Simulation summary

Rb2Sc2As2O (I4/mmm)
functional: r²SCAN+rVV10
shear modulus: 26.5 GPa
Young's modulus: 65.5 GPa
Poisson ratio: 0.24
density: 4.21 g/cm³
hydrostatic bulk modulus: 34.9 GPa
universal anisotropy index: 3.6

NaW2O5(AsO4) (P2_12_12_1)
functional: DFT (r2SCAN)
shear modulus: 36.0 GPa
Young's modulus: 86.9 GPa
Poisson ratio: 0.21
density: 5.71 g/cm³
hydrostatic bulk modulus: 48.4 GPa
universal anisotropy index: 2.1

Pd2Ag3Au6 (C2/m)
functional: DFT (r2SCAN)
shear modulus: 30.4 GPa
Young's modulus: 85.1 GPa
Poisson ratio: 0.40
density: 15.3 g/cm³
hydrostatic bulk modulus: 143 GPa
universal anisotropy index: 1.1

Ba3Cu2Al9 (Immm)
functional: DFT (r2SCAN)
shear modulus: 37.3 GPa
Young's modulus: 89.4 GPa
Poisson ratio: 0.20
density: 3.96 g/cm³
hydrostatic bulk modulus: 47.7 GPa
universal anisotropy index: 0.26

MgZrZn11 (C2/m)
functional: DFT (r2SCAN)
shear modulus: 60.0 GPa
Young's modulus: 149 GPa
Poisson ratio: 0.24
density: 7.07 g/cm³
hydrostatic bulk modulus: 94.3 GPa
universal anisotropy index: 0.39

AgGa4Al3 (C2/m)
functional: DFT (r2SCAN)
shear modulus: 15.3 GPa
Young's modulus: 42.0 GPa
Poisson ratio: 0.38
density: 5.65 g/cm³
hydrostatic bulk modulus: 42.7 GPa
universal anisotropy index: 7.6

MgGe2Te3 (Immm)
functional: r²SCAN+rVV10
shear modulus: 37.2 GPa
Young's modulus: 90.8 GPa
Poisson ratio: 0.22
density: 5.82 g/cm³
hydrostatic bulk modulus: 53.9 GPa
universal anisotropy index: 0.95

IrPd3Ga4 (R3)
functional: DFT (r2SCAN)
shear modulus: 54.0 GPa
Young's modulus: 146 GPa
Poisson ratio: 0.35
density: 11.2 g/cm³
hydrostatic bulk modulus: 167 GPa
universal anisotropy index: 0.02